Computed values

Compound & Symmetry & Functional & Result \\
\hline
Mn6BGe2 & P-62m & PBEsol & magnetization M 0.79 μB per atom \\
Ba₂PdNiSb₂ & P6̄m2 & MACE-MPA-0 (machine-learned potential) & V/N 29.3 A^3/atom \\